{"formula": "Hf4O4TeS3", "sg": "No. 107", "xc": "LMBJ", "calculated band gap E_g [eV]": 2.00}
{"formula": "Al2WCo2", "sg": "No. 139", "xc": "PBEsol+SOC", "calculated band gap E_g [eV]": 0.00}
{"formula": "CoFeO4", "sg": "No. 44", "case": "in the FeIrO4 lattice", "xc": "r²SCAN", "calculated band gap E_g [eV]": 0.00}
{"formula": "SiO2", "sg": "No. 9", "case": "[010], [001] shear strain component = +3%", "measured": "unstrained SiO2 (phase not stated): band gap = 9.0 eV (300 K)", "xc": "HSE", "calculated band gap E_g [eV]": 7.39}
{"formula": "Rb3ClBr2", "sg": "No. 164", "case": "in the Cs3ClBr2 lattice", "xc": "DFT-LDA", "calculated band gap E_g [eV]": 3.95}
{"formula": "SnTl2Cl6", "sg": "No. 225", "xc": "GW (G0W0 from PBE)", "calculated band gap E_g [eV]": 4.25}
{"formula": "TlHgCsCl6", "sg": "No. 149", "case": "+1% uniaxial strain parallel to [11-20]", "xc": "HSE", "calculated band gap E_g [eV]": 3.37}
{"formula": "TiNb2CoCu6", "sg": "P4mm", "xc": "DFT-LDA", "calculated band gap E_g [eV]": 0.00}
{"formula": "Al2W3Ti3C4", "sg": "No. 156", "case": "-0.8% uniaxial strain parallel to [0001]", "xc": "DFT-LDA", "calculated band gap E_g [eV]": 0.00}
{"formula": "In5Ga3Te8", "sg": "Pm", "case": "+0.5% biaxial strain in the (001) plane", "xc": "GGA-PBEsol", "calculated band gap E_g [eV]": 0.00}
{"formula": "MnBaAs", "sg": "No. 129", "xc": "MS2", "calculated band gap E_g [eV]": 0.00}
{"formula": "Nb2Re2S5Te3", "sg": "P3m1", "xc": "HSE06+D3(BJ)", "calculated band gap E_g [eV]": 0.00}
{"formula": "PdNiLa4N4", "sg": "No. 65", "case": "ε_biax = +3.6% in the (001) plane, all other strains zero", "xc": "GAM", "calculated band gap E_g [eV]": 0.00}
{"formula": "Sr12Si3GeO4", "sg": "No. 6", "xc": "rSCAN", "calculated band gap E_g [eV]": 0.56}
{"formula": "Y2TeS", "sg": "No. 166", "xc": "HISS", "calculated band gap E_g [eV]": 0.00}
{"formula": "Au2GaAl2", "sg": "Cmc21", "xc": "HSEsol", "calculated band gap E_g [eV]": 0.00}
{"formula": "BiSbO2Se", "sg": "No. 65", "case": "under biaxial strain of -0.75% in the (001) plane", "xc": "r²SCAN", "remark": "doubtful: the gap is so narrow that the bands may be crossed or inverted", "calculated band gap E_g [eV]": 0.14}
{"formula": "Ge3Si", "sg": "No. 12", "case": "+0.5% uniaxial strain parallel to [100]", "xc": "GGA-PBEsol", "calculated band gap E_g [eV]": 0.32}
{"formula": "CdHgSi2P4", "sg": "I-4", "case": "on the lattice of MgHgSi2P4", "xc": "HSE", "calculated band gap E_g [eV]": 1.89}
{"formula": "In3Te4", "sg": "No. 166", "xc": "DFT-LDA", "calculated band gap E_g [eV]": 0.00}
{"formula": "C20H18", "sg": "No. 5", "xc": "DFT-LDA", "calculated band gap E_g [eV]": 2.68}
{"formula": "Sn2SiGeO8", "sg": "No. 51", "xc": "mBJ", "calculated band gap E_g [eV]": 3.32}
{"formula": "BaZnSb2", "sg": "P4/nmm", "xc": "HSE12s", "calculated band gap E_g [eV]": 0.00}
{"formula": "GaInTe3", "sg": "No. 160", "xc": "HSE06+D3(BJ)", "calculated band gap E_g [eV]": 0.00}